| Crystal | System | Theory | Remark | Reaction energy of the ligand's uptake [eV] |
|---|---|---|---|---|
| CuCl surface with (110) orientation | reaction Cu* + TMEDA(g) → Cu(TMEDA)* (TMEDA = tetramethylethylenediamine) at a top Cu atom (originally bonded to 3 Cl), 1.60 nm² cell | rev-vdW-DF2//r²SCAN+rVV10 | not checked against measurements; the whole slab distorted, so it may not be the real surface | -1.37 |